Calculated properties

formula & space group & case & method & remark & result \\
\hline
a-InGaZnO (In:Ga:Zn = 2:1:1) & - & O atom (bonded to 3 In at 2.07 to 2.15 Å), non-defective cell, melt-quench realization 1 & HSE06 on r2SCAN geometries & such values missed their lab check; a learned potential made the glass; the sign means little, as η is near 1 & quadrupole coupling C_Q of ¹⁷O -5.44 MHz \\
cyclo[C(CCH₃)CHCH(O)CHCH]_ads → cyclo[C(CCH₂)CHCH(O)CHCH]_ads + H_ads at the ruthenium (101̄1) surface & - & - & r2SCAN+rVV10//rev-vdW-DF2 & the same calculation in rev-vdW-DF2 missed its lab check & activation barrier from the adsorbed reactant 0.28 eV \\
hydroxylated MgO(111), with 13.1 bridging OH per nm² & - & - & PBEsol ΔSCF on r2SCAN+rVV10 geometries & - & core-level O 1s binding energy (interior line, about 3 Å deep, from the vacuum level, calibrated to one measured line) 532.36 eV \\
K + Y system (two neutral atoms in free space) & - & lowest state found, E_int/V_nn, with V_nn the nuclear repulsion energy & scalar-relativistic r2SCAN & not checked against measurements & screening function (0.6 Å apart) 0.0442; screening function (0.7 Å apart) 0.0324; screening function (0.8 Å apart) 0.0240; screening function (0.9 Å apart) 0.0176; screening function (1 Å apart) 0.0130; screening function (1.1 Å apart) 0.00976 \\
ZnO & P63mc & I on O's site at the inversion domain boundary of the type IDB* on (10-10), charge +1 & HSE06 on r2SCAN geometries & not checked against measurements & segregation energy (on the site nearest the fault plane, negative if bound) -0.013 eV; segregation energy (on the lowest site near the fault, negative if bound) -0.068 eV \\
alpha-PdBi₂ & C2/m, #12 & r2SCAN-optimized geometry with lattice parameters b < c < a & r2SCAN + Boltzmann transport with a constant relaxation time & this method missed its lab check on Hall coefficients for a constant mean free path & ordinary weak-field Hall coefficient at 295 K (negative if electron-like) (averaged over directions) 2.63 ×10⁻¹⁰ m³/C \\
Ni2Al3 & P-3m1 & C trapped at a vacancy of Ni, C next to 4 Al & RPBE on rescaled r2SCAN geometries & not checked against measurements & binding energy of interstitial C to the vacancy (positive if they attract, without zero-point energy) 0.92 eV; binding energy of interstitial C to the vacancy (positive if they attract, with zero-point energy from r2SCAN) 0.96 eV \\
OH- and H-passivated Si(100)-(2×1) with one of each on every dimer and the OH groups lined up on a single side of the row & - & reaction O-H* + Ru(EtCp)2 → O-Ru(EtCp)* + EtCpH (Ru(EtCp)2 = bis(ethylcyclopentadienyl)ruthenium) at a full inhibitor layer of (dimethylamino)trimethylsilane (bound by SiMe3(NMe2) + H* → SiC3H9* + C2H7N; 3.4 per nm²), less one molecule per cell,, surface cell area 1.18 nm² & r2SCAN+rVV10 & not checked against measurements; a higher saddle may lie on the way; a spectator ligand has slipped on or left its metal; an unconfirmed saddle & transition-state energy (relative to the separated reactants) 2.93 eV; activation barrier (from the adsorbed state) 3.86 eV \\
bare C54-TiSi2(001) & - & surface Ti atom (bonded to 6 Si, and to O and C of the adsorbate; 0.1 Å above the adsorbate-free surface's top heavy atom) beside intact adsorbed CO, coverage 0.64 per nm² & RPBE ΔSCF on r2SCAN+rVV10 geometries & its lab check passed, but had no case like this; the thin slab distorts; the surface is metastable, as it has a lower form; its calibration, in a metal, may not carry over & core-level Ti 2p3/2 binding energy (from the Fermi level, calibrated to one measured line) 454.09 eV \\
bare cobalt(0001) & - & MoCl5 adsorbed on a full inhibitor layer of bis(dimethylamino)dimethylsilane (bound by SiMe2(NMe2)2 → SiC6H17N2* + ½ H2; 0.7 per nm²), 1.47 nm² slab cell, gas phase at 10 Pa & transition-state theory on rev-vdW-DF2//r2SCAN+rVV10 & not checked against measurements; its electronic state is in doubt; the inhibitors move aside, over an unknown barrier; with estimated vibrations & log10 of the equilibrium fractional coverage by the intact molecule, ignoring reactions (400 °C) 0.0 \\
clean (110) surface of tungsten & - & Mo atom (in Cl2Mo; bonded to 2 Cl, and to 4 W of the surface) of reacted MoCl5 (split into Cl2Mo (on W) and 3 × Cl (on W)), coverage = 0.88/nm2 & r2SCAN ΔSCF on r2SCAN+rVV10 geometries & its lab check passed, but had no case like this; its calibration, in a metal, may not carry over; other products may be lower; less sure for a transition metal in a compound & core-level Mo 3d5/2 binding energy (from the Fermi level, calibrated to one measured line) 227.59 eV \\
the reaction SiHF2* → SiHF* + F* on Ir(211) & - & - & harmonic transition-state theory on RPBE//rev-vdW-DF2 & - & log10 of the forward rate constant in s⁻¹ (200 °C) 2.3; log10 of the forward rate constant in s⁻¹ (300 °C) 4.1; log10 of the forward rate constant in s⁻¹ (400 °C) 5.4; log10 of the backward rate constant in s⁻¹ (300 °C, per site at unit coverages) 7.7 \\